Crystal  System  Method  Remark  IR band intensity per simulation cell (electric field along the surface normal) [km/mol]
Si(110) covered with hydrogen except at the reacting site  band of the Si-H stretch of SiH bonded to three Si (one mode per cell) at the reacting site after the step SiH3* → SiH* + H2(g) (at two bonded surface atoms (Si-SiH3 and Si-H)), cell covering 1.3 square nanometres  rev-vdW-DF2  not checked against measurements; the product may have lower forms  5.3
hydroxylated alpha-Al$_2$O$_3$ (0001) carrying 15.3 × 10¹⁴ bridging OH/cm²  band of the rock of SiH3 bonded to O (mixed with the bend of OH bonded to two Al; the higher in wavenumber of 2 such; one mode per cell) at the reacting site after the step O-H* + SiH3(NSi2H6) → O-SiH3* + disilazane, cell covering 1.4 square nanometres  rev-vdW-DF2  not checked against measurements; the product may have lower forms  0.0
(0001) face of beta-Si$_3$N$_4$ carrying 6.0 NH$_2$ sites and 6.0 NH sites per nm²  band of the less bonded N-H stretch of hydrogen-bonded NH2 bonded to Mo and Si (one mode per cell) at the reacting site after the step Mo(CO)6 → Mo(CO)5* + CO, cell covering 1.5 square nanometres  rev-vdW-DF2  not checked against measurements; the product may have lower forms  0.0
m-HfO$_2$($\bar{1}$11) surface without adsorbates  band of the rock of CH3 bonded to Si (mixed with the antisymmetric Si-C stretch of CH3 bonded to Si; the 3rd highest in wavenumber of 3 such; 3 modes per cell) at the reacting site after the step SiMe3(NMe2) → SiMe3* + NMe2*, cell covering 1.3 square nanometres  DFT-PBEsol  not checked against measurements; the product may have lower forms  0.2
otherwise H-covered 4H-SiC(000-1) with bilayer steps  band of the antisymmetric deformation of SiH3 bonded to Si (2 modes per cell) at the reacting site after the step SiH4(g) → SiH3* + H* (at an atom of a step's edge and the lower terrace's nearest (bare Si and bare C); with very narrow terraces), 2.6 nm² cell  DFT-PBEsol  not checked against measurements; the product may have lower forms  10
a-SiO$_2$ with 4.1 surface OH sites per nm²  band of the Si-Cl stretch of Cl bonded to Si (mixed with the skeletal bend at Si bonded to two C, Cl and O; one mode per cell) at the reacting site after the step O-H* + SiMe3Cl → O-SiMe2Cl* + CH4, cell covering 1.5 square nanometres  DFT-PBEsol  not checked against measurements; one small patch, and a learned potential made the glass; the product may have lower forms; less sure, as it couples to atoms that were held  1.1
dimerized Ge(100) slab (2×1 reconstruction, one terminal H per dimer atom)  band of the antisymmetric deformation of CH3 bonded to N (the lower in wavenumber of 2 such; 3 modes per cell) at the reacting site after the step Ge-H* + Hf(NEtMe)4 → Ge-Hf(NEtMe)3* + HNEtMe, cell covering 1.3 square nanometres  rev-vdW-DF2  not checked against measurements; the product may have lower forms  4.1
bare AlN(10-10)  band of the symmetric Si-C stretch of CH3 bonded to Si (mixed with the skeletal bend at Al bonded to four N; one mode per cell) at the reacting site after the step SiMe3(NMe2) → SiMe3* + NMe2*, cell covering 0.9 square nanometres  rev-vdW-DF2  not checked against measurements; the product may have lower forms  7.7